formula & symmetry & case & functional & remark & nearest-neighbour S–Y distance, charge state 0 [Å] & magnitude of the S displacement from its lattice site for defect charge 0 [Å] & nearest-neighbour S–Y distance, charge state -1 [Å] & magnitude of the S displacement from its lattice site for defect charge -1 [Å] \\
\hline
cubic Y$_2$O$_3$ & #206 & $\mathrm{S_{O}}$ & HSE06 & this charge state isn't settled & 2.49 & 0.37 & 2.49 & 0.38 \\